Simulation summary

Formula & System & Theory & Remark & Formation energy from 0.875 CaO (rock salt) + 0.125 ZnO (wurtzite) [meV per formula unit] \\
\hline
rocksalt CaO with 2 Ca replaced by Zn in a supercell of 16 formula units & disorder modeled by one quasirandom supercell at zero stress & GGA-PBEsol & not checked against measurements & 79.0 \\